Calculated properties

compound; system; method; remark; vertical transition level for charge -2 to -1 above the VBM of 4H-SiC [eV]; structural relaxation energy after vertical charging, q = -2 to q = -1 [eV]; ΔQ between the relaxed geometries of charge states -1 and -2 [amu^½ Å]
extra carbon atom in an interstitial position near the SiO2/SiC(1-100) boundary (4H polytype); 1.0 Å into the amorphous SiO2 from interface 2, bonded to 1 C + 1 O at charge +2, bonded to 1 C + 1 O + 1 Si at charge -2; HSE06; "one site in one model; one charge is only metastable; not converged with the cell's size; this method missed its lab check"; 3.46; 0.60; 1.7